Crystal	Symmetry	System	Method	Remark	Minimum B–Zn interatomic distance in charge state -2 [Å]	Δr(B) from the lattice site, q = -2 [Å]
MgZnSe2	P-4m2	B on Se's site, an ordered alloy	DD-RSH-CAM	this charge state isn't settled	2.04	0.06